| Compound | Case | Method | Remark | Defect transition level above the valence band of GaN for charge +1 → +2, without lattice relaxation after the transition [eV] | E(q = +2, geometry of q = +1) − E(q = +2, relaxed geometry) [eV] | Offset ΔQ of the potential energy minima in the configuration coordinate diagram, +2/+1 [amu^½ Å] |
|---|---|---|---|---|---|---|
| V_O near the SiO₂/GaN interface on the polar faces of GaN | N-face (0001̄) GaN/a-SiO₂ interface 2, site 4.8 Å into the SiO₂, bonded to 2 Si | HSE06 hybrid DFT | one site in one model; a metastable level; a nearby site is lower; a lower state of another sort isn't counted; this method missed its lab check; includes rebonding | -0.11 | 1.56 | 13.3 |